* Y2Zn4AlGa3 (space group C222): HSE06 formation energy from the elements -0.5 eV/atom
* PbSn3Te4 (space group Cmmm): optB88-vdW formation energy from the elements -0.4 eV/atom
* PdAuZn (space group I4mm): LAK formation energy from the elements -0.3 eV/atom
* PbAgO2 (space group P4/mmm): MACE-MPA-0 (machine-learned potential) formation energy from the elements -0.7 eV/atom
* Au2SnTe3 (space group Cmc2_1): rVV10 (remark: doubtful: the cells may differ in a second way, such as a distortion that only some of them made, so their differences needn't come from the stated change) formation energy from the elements 0.0 eV/atom
* TiVGe (space group Ima2): PBEsol formation energy from the elements -0.4 eV/atom
* K2MgZnF6 (space group Fm-3m): PET-MAD-S 1.6 (machine-learned potential) formation energy from the elements -3.2 eV/atom
* Mg2InHf3Ir6 (space group Immm): PBEsol formation energy from the elements -0.7 eV/atom